First-principles data

We ran r²SCAN+rVV10 on rhombohedral Cs2La2S3 (space group R-3m, No. 166) and found that its density is 4.14 g/cm3 and its cohesive energy is 4.68 eV per atom.